Calculated properties

- rhombohedral KCaBr₃ (space group R3̄), (0001) face, 14.3 Å film: TM electron affinity 2.97 eV
- matlockite-type YOCl, (100) face, 3.9 Å film: PBEsol electron affinity 2.16 eV
- monoclinic MnIrCl₆ (space group C2), two-dimensional structure, 2 layers: rev-vdW-DF2 electron affinity 6.25 eV
- Cu2SiS2Se (space group Imm2), (010) surface, 11.0 Å film: PBEsol electron affinity 4.17 eV
- tetragonal CsHS (space group I4/m), (101) face, 6.0 Å film: rMS-RPBEl electron affinity 0.83 eV
- orthorhombic ScTeI (space group Pmmn), two-dimensional structure, 3 layers: r2SCAN+rVV10 electron affinity 4.41 eV
- tetragonal TiSiC₂ (space group P4̄m2), (100) face, 14.3 Å film: HSE12s electron affinity 3.59 eV
- trigonal ordered Sn₀.₂₅Si₀.₂₅Ge₀.₅ (space group P3̄m1), (101̄0) face, 10.7 Å film, hydrogen-capped: r2SCAN+SOC electron affinity 3.91 eV
- Rb2Hg2SnI4 (space group I4/mmm), (101) surface, 12.5 Å film: rMS-RPBEl electron affinity 3.79 eV
- KCN (space group Cc), (010) surface, 4.4 Å film: LDA electron affinity 1.23 eV
- ordered InSe₀.₇₅S₀.₂₅, two-dimensional structure: PBEsol (remark: doubtful) electron affinity 4.44 eV
- HfSn₂S₃Se₃, two-dimensional structure: HISS electron affinity 5.30 eV
- orthorhombic Sc₂O₂ClBr (space group Pmm2), two-dimensional structure, 3 layers: N12 (remark: doubtful) electron affinity 4.75 eV
- monoclinic GaAlB₂P₄ (space group Cm), (010) face, 8.7 Å film: HSE06 electron affinity 4.49 eV
- orthorhombic K₂Pd₃Te₄ (space group Fmmm), (001) face, 6.7 Å film: PBEsol electron affinity 2.94 eV
- Cu2SnBr6, neutral Br vacancy in a sheet, 36-atom cell: HSE06 electron affinity 5.53 eV
- rhombohedral MgHg₂ZnTe₄ (space group R3m), (112̄0) face, 9.0 Å film: HSE06 electron affinity 3.78 eV
- rhombohedral ordered Ga₀.₅Al₀.₅P (space group R3̄m), (112̄0) face, 9.6 Å film: r2SCAN electron affinity 4.25 eV
- In2SnSe (space group I-42d), (110) surface, 9.0 Å film: WC electron affinity 3.80 eV
- rhombohedral MgNiO₃ (space group R3̄), (0001) face, 4.5 Å film: PBEsol electron affinity 3.02 eV
- tetragonal TaAsO₅ (space group P4/n), (100) face, 13.3 Å film: HSE06 electron affinity 4.62 eV
- monoclinic LaAsP (space group P2₁/c), (001) face, 10.1 Å film: PBEsol electron affinity 3.34 eV
- monoclinic Cu₂ZrS₃ (space group P2₁/m), two-dimensional structure, 1 layer: HISS electron affinity 4.37 eV
- orthorhombic MgSn₂O₃ (space group Pmmn), two-dimensional structure, 1 layer: rVV10 electron affinity 2.86 eV